free-standing (111) slab of polar orthorhombic (Pca21) HfO2 with 5 cation layers, polar axis c, with 2 × (O replaced by 2 F) on each face per 45 Å² cell | r2SCAN+rVV10 (remark: not checked against measurements) | interlayer relaxation between cation layers 1 and 2 relative to the bulk (numbered from the positive polar surface): 2.4 % | interlayer relaxation between cation layers 2 and 3 relative to the bulk (numbered from the positive polar surface): 1.3 %